Calculated properties

| formula | system | theory | remark | quadrupole coupling C_Q of ¹¹⁵In [MHz] |
|---|---|---|---|---|
| amorphous InGaZnO4 of low density (5.53 g/cm³) | In atom (bonded to 5 O; to 6 O without the defect; 2.58 Å from the defect) at an O vacancy holding one H (charge -1; as H on metal; the missing O was bonded to 2 In, 1 Ga and 1 Zn; nearest metals Zn at 1.9 Å, Ga at 2.0 Å, In at 2.6 Å, In at 2.8 Å and Ga at 3.2 Å) | HSE06 on r2SCAN geometries | such values missed their lab check, which had only other elements; a learned potential made the glass; metals trap two of the electrons, and in HSE06 such forms are almost never as stable as charge +1 | 248 |